DFT results

Task: estimate the SCAN result for monoclinic ordered NaIn2I0.5Cl2.5 in C2/m (remark: doubtful: it includes the strain energy of another functional's geometry).
Answer: energy of mixing from NaIn2I3 and NaIn2Cl3 in the Immm structure 5.321 meV/atom